Simulation summary

crystal & space group & theory & remark & result \\
\hline
C$_{18}$H$_{24}$Au$_{2}$Cl$_{2}$N$_{8}$P$_{2}$ & P$\bar{1}$ & r2SCAN+rVV10 & - & elastic constant (C11) 19.5 GPa; elastic constant (C12) 8.5 GPa; elastic constant (C13) 9.0 GPa; elastic constant (C22) 15.9 GPa; elastic constant (C23) 12.9 GPa; elastic constant (C33) 17.9 GPa \\
Pr2BiN & P4/nmm & r2SCAN+rVV10 & - & elastic constant (C11) 110 GPa; elastic constant (C12) 86.5 GPa; elastic constant (C13) 23.9 GPa; elastic constant (C33) 123 GPa; elastic constant (C44) 10.4 GPa; elastic constant (C66) 72.1 GPa \\
Sr-Au-Ga compound Sr$_{3}$Au$_{4}$Ga$_{2}$ & C2/m & r2SCAN meta-GGA & - & elastic constant (C46) -4.4 GPa \\
lithium thorium selenide (Li$_{8}$ThSe$_{6}$) & R$\bar{3}$ & r2SCAN meta-GGA & - & elastic constant (C11) 62.7 GPa; elastic constant (C12) 24.6 GPa; elastic constant (C13) 20.7 GPa; elastic constant (C33) 77.4 GPa; elastic constant (C44) 25.4 GPa; elastic constant (C14) 1.0 GPa \\
Y2Ga2Se & R-3m & r2SCAN meta-GGA & - & elastic constant (C11) 174 GPa; elastic constant (C12) 41.1 GPa; elastic constant (C13) 41.1 GPa; elastic constant (C33) 112 GPa; elastic constant (C44) 59.0 GPa; elastic constant (C14) -18.5 GPa \\
Na$_{2}$V(SO$_{4}$)F$_{3}$ & P$\bar{1}$ & r2SCAN+U & - & elastic constant (C45) 1.0 GPa; elastic constant (C46) 7.7 GPa; elastic constant (C56) 5.3 GPa \\
C$_{9}$H$_{9}$ClN$_{2}$O$_{2}$ & P$\bar{1}$ & r2SCAN+rVV10 & - & elastic constant (C11) 18.9 GPa; elastic constant (C12) 5.4 GPa; elastic constant (C13) 10.1 GPa; elastic constant (C22) 36.5 GPa; elastic constant (C23) 8.9 GPa; elastic constant (C33) 39.5 GPa \\
manganese nitride (Mn$_{2}$N) & P$\bar{3}$1m & r2SCAN meta-GGA & - & elastic constant (C11) 218 GPa; elastic constant (C12) 54.2 GPa; elastic constant (C13) 51.6 GPa; elastic constant (C33) 210 GPa; elastic constant (C44) 90.0 GPa; elastic constant (C15) -0.9 GPa \\
ruthenium indium silicide (Ru$_{5}$InSi$_{4}$) & P4/mmm & r2SCAN meta-GGA & - & elastic constant (C11) 480 GPa; elastic constant (C12) 125 GPa; elastic constant (C13) 139 GPa; elastic constant (C33) 381 GPa; elastic constant (C44) 53.2 GPa; elastic constant (C66) 81.3 GPa \\
CuSe$_{2}$Cl & P2$_{1}$/c & r2SCAN+rVV10 & - & elastic constant (C44) 9.7 GPa; elastic constant (C55) 8.0 GPa; elastic constant (C66) 26.2 GPa; elastic constant (C15) -1.8 GPa; elastic constant (C25) 2.3 GPa; elastic constant (C35) -1.0 GPa \\
indium aluminum chromium selenide (InAl$_{2}$CrSe$_{6}$) & C2/c & r2SCAN meta-GGA & - & elastic constant (C44) 37.8 GPa; elastic constant (C55) 32.7 GPa; elastic constant (C66) 27.5 GPa; elastic constant (C15) 3.8 GPa; elastic constant (C25) 7.6 GPa; elastic constant (C35) -8.3 GPa \\
Y$_{4}$Ge$_{5}$Si$_{2}$ & P2/m & r2SCAN meta-GGA & - & elastic constant (C44) 63.5 GPa; elastic constant (C55) 35.5 GPa; elastic constant (C66) 61.3 GPa; elastic constant (C15) 9.9 GPa; elastic constant (C25) 4.8 GPa; elastic constant (C35) 5.6 GPa \\
C12H12NO2P & P21 & r2SCAN+rVV10 & - & elastic constant (C11) 43.4 GPa; elastic constant (C12) 1.9 GPa; elastic constant (C13) -1.5 GPa; elastic constant (C22) 27.3 GPa; elastic constant (C23) 4.5 GPa; elastic constant (C33) 27.0 GPa \\
palladium tin telluride (PdSnTe$_{4}$) & P2/m & r2SCAN+rVV10 & - & elastic constant (C44) 32.2 GPa; elastic constant (C55) 25.1 GPa; elastic constant (C66) 20.5 GPa; elastic constant (C15) -3.5 GPa; elastic constant (C25) 16.1 GPa; elastic constant (C35) -11.4 GPa \\
Hf-Cu-Zn compound HfCuZn$_{11}$ & C2/m & r2SCAN meta-GGA & - & elastic constant (C44) 89.8 GPa; elastic constant (C55) 72.3 GPa; elastic constant (C66) 69.8 GPa; elastic constant (C15) 1.5 GPa; elastic constant (C25) 0.3 GPa; elastic constant (C35) -3.3 GPa \\
Hf$_{2}$ON$_{2}$ & P2$_{1}$/m & r2SCAN meta-GGA & - & elastic constant (C44) 49.5 GPa; elastic constant (C55) 85.6 GPa; elastic constant (C66) 152 GPa; elastic constant (C15) 17.4 GPa; elastic constant (C25) 29.6 GPa; elastic constant (C35) -11.3 GPa \\
Sc2CoZn & P4/mmm & r2SCAN meta-GGA & - & elastic constant (C11) 150 GPa; elastic constant (C12) 56.5 GPa; elastic constant (C13) 64.0 GPa; elastic constant (C33) 126 GPa; elastic constant (C44) 66.8 GPa; elastic constant (C66) 60.3 GPa \\
Au-Zn compound Au$_{2}$Zn$_{5}$ & C2/c & r2SCAN meta-GGA & - & elastic constant (C11) 128 GPa; elastic constant (C12) 87.8 GPa; elastic constant (C13) 89.4 GPa; elastic constant (C22) 140 GPa; elastic constant (C23) 103 GPa; elastic constant (C33) 117 GPa \\
calcium iron arsenide (CaFe$_{5}$As$_{3}$) & P2$_{1}$/m & r2SCAN meta-GGA & - & elastic constant (C44) 64.6 GPa; elastic constant (C55) 62.5 GPa; elastic constant (C66) 73.1 GPa; elastic constant (C15) 2.2 GPa; elastic constant (C25) -0.4 GPa; elastic constant (C35) 0.4 GPa \\
europium gallium phosphide (Eu$_{3}$Ga$_{2}$P$_{4}$) & C2/c & r2SCAN meta-GGA & - & elastic constant (C44) 26.2 GPa; elastic constant (C55) 32.0 GPa; elastic constant (C66) 37.0 GPa; elastic constant (C15) 2.9 GPa; elastic constant (C25) -2.1 GPa; elastic constant (C35) -13.1 GPa \\
Cs3Rb2TlCl6 & C2/m & r2SCAN+rVV10 & - & elastic constant (C11) 41.4 GPa; elastic constant (C12) 6.0 GPa; elastic constant (C13) 7.6 GPa; elastic constant (C22) 27.5 GPa; elastic constant (C23) 20.9 GPa; elastic constant (C33) 26.4 GPa \\
La-Ni compound La$_{2}$Ni$_{3}$ & Immm & r2SCAN meta-GGA & - & elastic constant (C11) 142 GPa; elastic constant (C12) 71.8 GPa; elastic constant (C13) 63.0 GPa; elastic constant (C22) 111 GPa; elastic constant (C23) 59.5 GPa; elastic constant (C33) 114 GPa \\
Mg-Sn-Bi compound Mg$_{6}$SnBi$_{2}$ & Immm & r2SCAN+rVV10 & elastically unstable & elastic constant (C44) -4.6 GPa; elastic constant (C55) -2.4 GPa; elastic constant (C66) -2.8 GPa \\
molybdenum iron carbide (Mo$_{6}$Fe$_{11}$C$_{5}$) & C2/m & r2SCAN meta-GGA & - & elastic constant (C46) -9.2 GPa \\